formula	system	functional	remark	Fermi level, counted upwards from the conduction band minimum, at which the ion takes two electrons and parts into a neutral O vacancy and a distant ion (charge +1) [eV]
fluorine incorporated in place of oxygen in an amorphous oxide of In, Ga and Zn in the atomic ratio 1:1:4	on the site of a host O formerly bound to Zn (1.99 Å), Zn (2.03 Å), Zn (2.04 Å) and Zn (2.09 Å)	HSE06	a learned potential made the glass; not checked against measurements; one site in one model	0.81
F on O's site in amorphous InGaZnO4 of low density (5.53 g/cm³)	at an O site originally bonded to Ga at 1.90 Å, Zn at 2.02 Å, In at 2.11 Å, Zn at 2.12 Å	HSE06	a learned potential made the glass; not checked against measurements; one site in one model; it settled at another place or with other bonds	0.38
substitutional fluorine impurity (F_O) in amorphous Ga2O3	at the position of a host O atom formerly bound to Ga (1.83 Å), Ga (1.91 Å) and Ga (1.92 Å)	r²SCAN	a learned potential made the glass; not checked against measurements; one site in one model	0.02
fluorine incorporated in place of oxygen in an amorphous oxide of In, Ga and Zn in the atomic ratio 1:4:1	O site, original bond lengths 1.91 Å (Ga), 1.92 Å (Zn), 2.44 Å (In)	DD-PBE0	a learned potential made the glass; not checked against measurements; one site in one model	-0.03
F on O's site in amorphous In-Ga-Zn oxide (In:Ga:Zn = 4:1:1)	at an O site originally bonded to Zn at 1.96 Å, In at 2.09 Å, In at 2.14 Å, In at 2.20 Å	r²SCAN	a learned potential made the glass; not checked against measurements; one site in one model	1.01
amorphous indium zinc oxide (1:2 In:Zn) with one O replaced by F	at an O site originally bonded to Zn at 1.93 Å, Zn at 2.07 Å, Zn at 2.07 Å, Zn at 2.15 Å, Zn at 2.16 Å	HSE06	a learned potential made the glass; not checked against measurements; one site in one model	0.84
amorphous indium zinc oxide (1:1 In:Zn) with one O replaced by Cl	O site, defect-free cell: d(O–Zn) = 1.96, 2.22 Å, d(O–In) = 2.09, 2.14 Å	HISS	a learned potential made the glass; not checked against measurements; one site in one model	0.54
fluorine incorporated in place of oxygen in an amorphous oxide of In, Ga and Zn in the atomic ratio 1:3:6	site mean	DD-PBE0	a learned potential made the glass; not checked against measurements; some of the neutral vacancies are shallow in r2SCAN, and may ionise in a larger cell	-0.13
amorphous gallium zinc oxide (5:1 Ga:Zn) with one O replaced by F	at the oxygen site bound to gallium at 1.81 and 1.92 Å and to zinc at 2.02 Å before defect formation	DD-PBE0	a learned potential made the glass; not checked against measurements; one site in one model	-0.44
chlorine incorporated in place of oxygen in an amorphous oxide of In, Ga and Zn in the atomic ratio 3:1:1	at the oxygen site bound to gallium at 1.85 and 1.95 Å and to indium at 2.16 Å before defect formation	DD-PBE0	a learned potential made the glass; not checked against measurements; one site in one model	0.88
amorphous indium gallium oxide (3:1 In:Ga) with one O replaced by F	at the position of a host O atom formerly bound to In (2.14 Å), In (2.19 Å) and In (2.28 Å)	r²SCAN	a learned potential made the glass; not checked against measurements; one site in one model	1.15